- ZrAgSn (P-62m): PBEsol incompressibility 112 GPa
- LiScRhPt (F-43m): PBEsol incompressibility 135 GPa
- SrNi2Si2 (I4/mmm): PBEsol incompressibility 87 GPa
- BiSb₅Te₉ (P3m1), at the lattice parameters of InSb₅Te₉: r2SCAN+D3(BJ) incompressibility 36 GPa